First-principles data

[r²SCAN+D3(BJ)-ATM] ScTi5W2Zn4 (space group I4/mmm): density of states N(E) averaged over approximately E_F ± 0.4 eV = 0.790 states/eV per atom, spin polarisation of the electronic states near the Fermi level = -3.86 %, maximum spin magnetic moment on a single atom = 1.018 μB
[HSE06] In₄BiSb₃ (indium bismuth antimonide) (space group No. 107), 1.5 GPa: V/N = 28 Å³ per atom
[r²SCAN+D3(BJ)] ZrSe₂I₂ (space group No. 12): E_form = -1.2 eV atom⁻¹
[MACE-MPA-0 (machine-learned potential)] Zn₂PCl₂ (space group No. 12): shear modulus (VRH average) = 13.20 GPa, E_Hill = 34.95 GPa, Poisson's ratio (Voigt–Reuss–Hill average) = 0.324, polycrystalline longitudinal sound velocity = 3.753 km/s, polycrystalline transverse sound velocity = 1.917 km/s, Debye temperature (elastic) = 229.9 K
[r²SCAN+SOC] HfIn intermetallic (space group No. 129): density of states N(E) averaged over approximately E_F ± 0.2 eV = 0.646 states/eV per atom, mean Fermi velocity ⟨v_F⟩ = 4.218 10⁵ m/s
[GGA-PBEsol] AlZr2Sn (space group I4/mmm): density of states N(E) averaged over approximately E_F ± 0.2 eV = 0.581 states/eV per atom, mean Fermi velocity ⟨v_F⟩ = 5.680 10⁵ m/s, shear modulus (VRH average) = 29.46 GPa, E_Hill = 81.16 GPa, C11 = 121.5 GPa, C12 = 120.5 GPa
[HISS] PdCaSb₂O₆ (space group No. 146): theoretical E_g = 2.7 eV
[GGA-PBEsol] Hf₃ZnCd₂Ga₆ intermetallic (space group No. 12): density of states N(E) averaged over approximately E_F ± 0.4 eV = 0.306 states/eV per atom, shear modulus (VRH average) = 57.14 GPa, E_Hill = 145.9 GPa, maximum zone-centre vibrational frequency of the computational cell = 205.0 cm-1, formation energy referenced to the P4/mmm phases of HfZnGa₂ and HfCdGa₂ = 7.611 meV/atom, Poisson's ratio (Voigt–Reuss–Hill average) = 0.277
[r²SCAN+D3(BJ)] InAl3P3As (space group Pmm2): lowest optical-branch frequency at the BZ center (negative for an imaginary mode) = 74.98 cm-1, ε_∞ (isotropic average) = 8.007, static refractive index n(0) averaged over directions = 2.830
[PET-OMat-S (machine-learned potential)] Co2FeSi (space group Fm-3m): V/N = 11 Å³ per atom
[GGA-PBEsol] Bi₂Ag₂S₃Se (space group No. 5), at the lattice parameters of Ag₂Tl₂S₃Se: lowest optical-branch frequency at the BZ center (negative for an imaginary mode) = -38.03 cm-1
[SCAN] TaZr₂SiC₄ (space group No. 156) (remark: doubtful: it includes the strain energy of another functional's geometry): E_form = -0.1 eV atom⁻¹
[GGA-PBEsol] Co₂HfGa intermetallic (space group No. 123) (remark: without LO-TO splitting): highest-frequency Γ mode without LO–TO splitting = 238 cm-1
[r²SCAN] Cd₄RbP₂As (space group No. 166): lowest optical-branch frequency at the BZ center (negative for an imaginary mode) = 37.37 cm-1
[HISS] Cu₂InGaS₄ (copper indium gallium sulfide) (space group No. 82), +5.4% [001]/[110] shear strain (remark: without LO-TO splitting): highest-frequency Γ mode without LO–TO splitting = 370 cm-1
[r²SCAN] Hf₂RhPt₃ intermetallic (space group No. 99): theoretical E_g = 0.0 eV
[HSE06] Cd₅MgS₄Se₂ (space group No. 8): theoretical density = 4.616 g/cm^3, average nearest-neighbor distance = 2.543 Å, lattice parameter a = 15.49 Å, unit cell dimension b = 4.202 Å, c = 9.992 Å, lattice parameter β (conventional cell) = 105.1 deg
[r²SCAN] CaFe2Si2 (space group I4/mmm), -2% uniaxial strain along [100]: net spin moment = 0.8 μ_B/atom
[vdW-DF2] Na₂LiN₉ (sodium lithium nitride) (space group No. 12): V/N = 14 Å³ per atom
[r²SCAN] HgZnSeS (space group Cc), +1.2% uniaxial strain along [010]: theoretical E_g = 0.6 eV
[PET-OMat-S (machine-learned potential)] TiRb₂Cl₂I₄ (space group No. 12): E_form = -1.5 eV atom⁻¹
[MACE-MPA-0 (machine-learned potential)] ZrCoAl₅ intermetallic (space group No. 123): lowest optical-branch frequency at the BZ center (negative for an imaginary mode) = 164.4 cm-1
[GGA-PBEsol] LaY₂LuO₆ (lanthanum yttrium lutetium oxide) (space group No. 156): E_form = -3.5 eV atom⁻¹
[GGA-PBEsol] HgAg₂SiSTe₃ (space group No. 8): V/N = 28 Å³ per atom